Computed values

At the HSE06 + spin-orbit coupling level, p-type carriers in tellurium trioxide (space group No. 52) shows a Seebeck coefficient at 300 K (doping 1e+18 per cm³) of 652 μV/K, a Seebeck coefficient at 300 K (doping 1e+19 per cm³) of 454 μV/K, a Seebeck coefficient at 300 K (doping 1e+20 per cm³) of 261 μV/K and a Seebeck coefficient at 300 K (doping 1e+21 per cm³) of 105 μV/K. According to HSE06 + spin-orbit coupling, holes in AgCd2GaO4 (space group I-42m) has a highest power factor over relaxation time (300 K) of 28 ×10¹⁰ W/(m K² s), a highest power factor over relaxation time (600 K) of 41 ×10¹⁰ W/(m K² s) and a highest power factor over relaxation time (900 K) of 42 ×10¹⁰ W/(m K² s).